Calculated properties

C4NbSi2Ta (P3m1, No. 156), P3m1 order with 10% unlike pairs by PET-OMat-S (machine-learned potential) -> energy relative to the P3m1 order with 40% unlike pairs -84.47 meV/atom
AlInN4Y2 (P3m1, No. 156), P3m1 order with 10% unlike pairs by DFT-LDA (remark: doubtful: it includes the strain energy of another functional's geometry) -> energy relative to the P3m1 order with 40% unlike pairs -12.69 meV/atom
Cd4SSe2Te (P3m1), P3m1 order with 10% unlike pairs by SCAN (remark: doubtful: it includes the strain energy of another functional's geometry) -> energy relative to the P3m1 order with 40% unlike pairs -0.592 meV/atom
Cd2HgS4Zn (P3m1, No. 156), P3m1 order with 30% unlike pairs by GGA-PBE (remark: doubtful: it includes the strain energy of another functional's geometry) -> energy relative to the P3m1 order with 40% unlike pairs -0.700 meV/atom
CdMg2O4Zn (P3m1, No. 156), P3m1 order with 10% unlike pairs by GGA-PBEsol -> energy relative to the P3m1 order with 40% unlike pairs 5.828 meV/atom
Hg4S2SeTe (P3m1, No. 156), P3m1 order with 20% unlike pairs by PBE0 (remark: doubtful: it includes the strain energy of another functional's geometry) -> energy relative to the P3m1 order with 40% unlike pairs -0.953 meV/atom
CNbTa (P3m1, No. 156), P3m1 order with 30% unlike pairs by MACE-MPA-0 (machine-learned potential) -> energy relative to the P3m1 order with 40% unlike pairs 0.580 meV/atom
Sn2S2SeTe (P3m1), P3m1 order with 10% unlike pairs by PET-OMAD-S (machine-learned potential) (remark: doubtful: it includes the strain energy of another functional's geometry) -> energy relative to the P3m1 order with 40% unlike pairs -1.201 meV/atom
AlGaIn2N4 (P3m1, No. 156), P3m1 order with 30% unlike pairs by GFN1-xTB (tight binding) -> energy relative to the P3m1 order with 40% unlike pairs 10.47 meV/atom